Simulation summary

NiGaF5 (C2) by r2SCAN+U => magnetization M 0.00 μB/atom
Ga2SnTe (R3m) by r2SCAN+rVV10 => magnetization M 0.00 μB/atom